First-principles data

[MACE-MPA-0 (machine-learned potential)] ScAl3O6 (space group R3), +1.2% uniaxial strain along [0001]: strain energy = 1.210 meV per atom, σ (uniaxial, tension positive) = 3.421 GPa
[GGA-PBE] MoKS2 (space group P-1), +1% uniaxial strain along [100]: strain energy = 0.762 meV per atom, σ (uniaxial, tension positive) = 1.205 GPa
[GGA-PBEsol] Ga3AsSb2 (space group Imm2), +5.4% shear strain between [010] and [001]: strain energy = 10.27 meV per atom, shear stress τ = 2.293 GPa
[PW91] hexagonal diamond Si (space group P63/mmc), -0.5% uniaxial strain along [1-100]: strain energy = 0.267 meV per atom, σ (uniaxial, tension positive) = -0.834 GPa
[PET-OMat-S+D3(BJ) (machine-learned potential)] ordered W0.25Mo0.75S2 (space group P-6m2), +1% biaxial strain in the (0001) plane: strain energy = 2.867 meV per atom, average in-plane stress (σxx + σyy)/2 (tensile > 0) = 2.580 GPa
[MACE-MPA-0 (machine-learned potential)] V2SiN2S2 (space group P-6m2), -1.6% biaxial strain in the (0001) plane: strain energy = 7.338 meV per atom, average in-plane stress (σxx + σyy)/2 (tensile > 0) = -6.562 GPa
[rigid-ion Morse (force field)] BaSrTi2O6 (BST50) (space group I4mm), +1.2% biaxial strain in the (001) plane (remark: doubtful): strain energy = 2.494 meV per atom, average in-plane stress (σxx + σyy)/2 (tensile > 0) = 2.607 GPa
[GFN1-xTB (tight binding)] Si2GeSn (space group P3m1), +1.5% uniaxial strain along [0001], other dimensions held: strain energy = 2.365 meV per atom, σ (uniaxial, tension positive) = 1.977 GPa
[SevenNet-l3i5+D3(BJ) (machine-learned potential)] Sn3Ge3N8 (space group Pm), +2.25% biaxial strain in the (100) plane, other dimensions held: strain energy = 11.21 meV per atom, average in-plane stress (σxx + σyy)/2 (tensile > 0) = 5.583 GPa
[GGA-PBEsol] CsCl-type cesium iodide (space group Pm-3m), -3.6% biaxial strain in the (110) plane, other dimensions held: strain energy = 13.95 meV per atom, average in-plane stress (σxx + σyy)/2 (tensile > 0) = -1.466 GPa
[WC] GeZrO4 (space group Cmmm), +2% uniaxial strain along [010]: strain energy = 6.038 meV per atom, σ (uniaxial, tension positive) = 8.460 GPa
[PET-OMat-S (machine-learned potential)] MoCrN2 (space group P3m1), -2% uniaxial strain along [1-100]: strain energy = 3.559 meV per atom, σ (uniaxial, tension positive) = -8.129 GPa
[GFN1-xTB (tight binding)] HfTi4C2N3 (space group Imm2), +2% biaxial strain in the (001) plane: strain energy = 10.65 meV per atom, average in-plane stress (σxx + σyy)/2 (tensile > 0) = 8.093 GPa
[DFT-LDA] Cd4Se3Te (space group P3m1), -1.2% biaxial strain in the (0001) plane: strain energy = 2.255 meV per atom, average in-plane stress (σxx + σyy)/2 (tensile > 0) = -1.041 GPa
[GGA-PBE] tetragonal perovskite barium titanate, +3% biaxial strain in the (110) plane, other dimensions held: strain energy = 17.54 meV per atom, average in-plane stress (σxx + σyy)/2 (tensile > 0) = 6.725 GPa
[PET-MAD-S 1.6+D3(BJ) (machine-learned potential)] In2GeSiO7 (space group Cm), -2.25% biaxial strain in the (001) plane, other dimensions held: strain energy = 11.82 meV per atom, average in-plane stress (σxx + σyy)/2 (tensile > 0) = -6.827 GPa